Relaxed structures from a DFT study of a kink in the step along [1-10] on the (110) surface of Ir (Fm-3m); unreconstructed, from the vicinal (15 17 -3) surface with kinks 8.1 Å apart and terraces 10.2 Å wide

They can include metastable forms, forms that only their symmetry keeps from distorting, and reference structures, such as a clean host or a free molecule. Many lattices were held, and may come from another functional.

A slab (23 Ir atoms), relaxed in PBEsol:
23
Lattice="2.712 0 0 1.356 9.6839 0 0 0 23.8" pbc="T T F"
Ir 1.356 6.599 6.148
Ir 2.712 0.745 6.66
Ir 2.712 4.589 7.124
Ir 2.712 8.368 7.563
Ir 1.356 2.493 8.085
Ir 1.356 6.273 8.723
Ir 2.712 0.371 9.237
Ir 2.712 4.153 9.763
Ir 2.712 7.964 10.304
Ir 1.356 2.091 10.826
Ir 1.356 5.882 11.362
Ir 0 0 11.9
Ir 2.712 3.802 12.438
Ir 2.712 7.593 12.974
Ir 1.356 1.72 13.496
Ir 1.356 5.531 14.037
Ir 1.356 9.313 14.563
Ir 2.712 3.411 15.077
Ir 2.712 7.191 15.715
Ir 1.356 1.316 16.237
Ir 1.356 5.095 16.676
Ir 1.356 8.939 17.14
Ir 2.712 3.085 17.652

A slab (74 Ir atoms), relaxed in PBEsol:
74
Lattice="8.9948 0 0 2.862 9.3502 0 0 0 24.2" pbc="T T F"
Ir 4.824 4.968 6.166
Ir 2.438 6.088 6.316
Ir 8.976 7.235 6.47
Ir 6.532 8.403 6.613
Ir 1.216 0.202 6.781
Ir 7.771 1.351 6.947
Ir 5.334 2.545 7.065
Ir 2.867 3.663 7.218
Ir 9.403 4.823 7.38
Ir 6.948 5.928 7.461
Ir 4.498 7.113 7.616
Ir 11.026 8.238 7.799
Ir 5.718 0.045 7.937
Ir 3.276 1.189 8.106
Ir 0.828 2.335 8.268
Ir 7.383 3.461 8.454
Ir 4.929 4.589 8.701
Ir 2.458 5.746 8.883
Ir 8.998 6.882 9.043
Ir 6.542 8.015 9.191
Ir 4.095 9.17 9.355
Ir 7.768 0.949 9.52
Ir 5.316 2.084 9.691
Ir 2.856 3.228 9.856
Ir 9.4 4.376 10.017
Ir 6.949 5.522 10.172
Ir 4.498 6.671 10.355
Ir 11.048 7.822 10.532
Ir 8.591 8.968 10.681
Ir 3.273 0.758 10.845
Ir 0.817 1.914 11.007
Ir 7.361 3.058 11.175
Ir 4.908 4.198 11.348
Ir 2.45 5.343 11.516
Ir 8.987 6.486 11.679
Ir 6.542 7.636 11.846
Ir 4.087 8.777 12.017
Ir 7.77 0.573 12.183
Ir 5.315 1.715 12.354
Ir 2.87 2.864 12.521
Ir 9.407 4.007 12.684
Ir 6.949 5.153 12.852
Ir 4.496 6.292 13.025
Ir 11.04 7.436 13.193
Ir 8.584 8.592 13.355
Ir 3.266 0.383 13.519
Ir 0.808 1.528 13.668
Ir 7.359 2.679 13.845
Ir 4.907 3.828 14.028
Ir 2.457 4.974 14.183
Ir 9 6.123 14.344
Ir 6.54 7.266 14.509
Ir 4.089 8.402 14.68
Ir 7.761 0.18 14.845
Ir 5.315 1.336 15.009
Ir 2.859 2.468 15.157
Ir 9.399 3.604 15.317
Ir 6.928 4.761 15.499
Ir 4.474 5.889 15.746
Ir 11.029 7.016 15.932
Ir 8.581 8.161 16.094
Ir 6.139 9.305 16.263
Ir 0.831 1.112 16.401
Ir 7.359 2.237 16.584
Ir 4.909 3.422 16.739
Ir 2.454 4.527 16.82
Ir 8.99 5.687 16.982
Ir 6.523 6.805 17.135
Ir 4.086 7.999 17.253
Ir 10.641 9.148 17.419
Ir 5.325 0.948 17.587
Ir 2.881 2.115 17.73
Ir 9.418 3.263 17.884
Ir 7.033 4.382 18.034

A slab (18 Ir atoms), relaxed in PBEsol:
18
Lattice="2.712 0 0 1.356 9.6839 0 0 0 21.1" pbc="T T F"
Ir 2.712 6.413 6.141
Ir 1.356 0.562 6.655
Ir 1.356 4.397 7.109
Ir 1.356 8.184 7.549
Ir 2.712 2.304 8.074
Ir 2.712 6.074 8.716
Ir 1.356 0.163 9.246
Ir 1.356 3.962 9.766
Ir 1.356 7.772 10.295
Ir 2.712 1.912 10.805
Ir 2.712 5.722 11.334
Ir 2.712 9.521 11.854
Ir 1.356 3.61 12.384
Ir 1.356 7.38 13.026
Ir 2.712 1.5 13.551
Ir 2.712 5.287 13.991
Ir 2.712 9.122 14.445
Ir 1.356 3.271 14.959

A slab (56 Ir atoms), relaxed in PBEsol:
56
Lattice="8.9948 0 0 2.862 9.3502 0 0 0 21.2" pbc="T T F"
Ir 6.871 5.93 6.173
Ir 4.478 7.035 6.332
Ir 11.027 8.171 6.481
Ir 8.571 9.338 6.624
Ir 3.258 1.144 6.789
Ir 0.817 2.295 6.945
Ir 7.375 3.485 7.061
Ir 4.912 4.603 7.215
Ir 2.457 5.76 7.405
Ir 8.993 6.878 7.497
Ir 6.54 8.059 7.636
Ir 4.068 9.187 7.806
Ir 7.758 0.989 7.929
Ir 5.314 2.131 8.103
Ir 2.864 3.274 8.272
Ir 9.421 4.4 8.452
Ir 6.963 5.53 8.705
Ir 4.497 6.684 8.901
Ir 11.034 7.818 9.068
Ir 8.585 8.954 9.213
Ir 3.272 0.753 9.37
Ir 0.818 1.89 9.529
Ir 7.359 3.032 9.689
Ir 4.899 4.18 9.867
Ir 2.443 5.322 10.042
Ir 8.986 6.469 10.197
Ir 6.535 7.631 10.362
Ir 4.09 8.774 10.535
Ir 7.766 0.576 10.665
Ir 5.321 1.719 10.838
Ir 2.871 2.881 11.003
Ir 9.414 4.028 11.158
Ir 6.958 5.17 11.333
Ir 4.498 6.319 11.511
Ir 11.039 7.46 11.671
Ir 8.585 8.597 11.83
Ir 3.272 0.396 11.987
Ir 0.822 1.532 12.132
Ir 7.359 2.666 12.299
Ir 4.894 3.82 12.495
Ir 2.436 4.951 12.748
Ir 8.993 6.077 12.928
Ir 6.543 7.219 13.097
Ir 4.099 8.361 13.271
Ir 7.789 0.163 13.394
Ir 5.317 1.291 13.564
Ir 2.864 2.472 13.703
Ir 9.4 3.59 13.795
Ir 6.945 4.747 13.985
Ir 4.482 5.865 14.139
Ir 11.04 7.055 14.255
Ir 8.599 8.206 14.411
Ir 3.286 0.012 14.576
Ir 0.83 1.179 14.719
Ir 7.378 2.315 14.868
Ir 4.986 3.42 15.027
